First-principles data

lanthanum indium antimonide LaInSb2 in Pnma, (100) facet
functional: r²SCAN
surface energy: 0.61 J/m²

Ta6Zn7 intermetallic in R-3m, (20-25) facet
functional: r²SCAN
surface energy: 2.41 J/m²

CaCuB3As(001) in I4/mmm
functional: r²SCAN
surface energy: 0.91 J/m²

Hf3C2N(01-13) in P-3m1
functional: r²SCAN
surface energy: 2.17 J/m²

GeClF in Pnma, (201) surface
functional: r²SCAN
surface energy: 0.12 J/m²

LiCaAsO4 in P31c, (10-11) surface
functional: r²SCAN
surface energy: 0.78 J/m²

ZrNb2C3 in I4/mmm, (110) surface
functional: r²SCAN
surface energy: 1.52 J/m²

GaAlSb2 in P-4m2, (100) surface
functional: r²SCAN
surface energy: 0.61 J/m²

KSrBi intermetallic in Pnma, (001) facet
functional: r2SCAN+rVV10
surface energy: 0.49 J/m²

ordered K0.25Na2.75AlF6(02-21) in R3
functional: r²SCAN
remark: perhaps lowered by a distortion
surface energy: 0.52 J/m²

scandium tungsten nitride ScWN3 in R3c, (11-26) facet
functional: r²SCAN
surface energy: 1.66 J/m²

LiPtAl2 intermetallic in Fm-3m, (221) facet
functional: PBEsol
surface energy: 1.38 J/m²